Simulation summary

crystal & space group & case & method & result \\
\hline
orthorhombic BC$_2$As & Pmm2, no. 25 & +2% biaxial strain in the (100) plane & DFT (LDA) & lowest q = 0 optical phonon frequency ν$_{opt}$ (minus sign if imaginary) 363.8 1/cm \\
BaK2S2 & P-3m1 & -0.5% uniaxial strain along [11-20] & r2SCAN+rVV10 & theoretical band gap E$_g$ 3.15 eV \\